| crystal | space group | functional | remark | D(E) averaged from about 0.2 eV below to about 0.2 eV above EF [states/eV per atom] |
|---|---|---|---|---|
| Au₃Nb₄ | P6/mmm | r²SCAN+rVV10 | doubtful | 0.904 |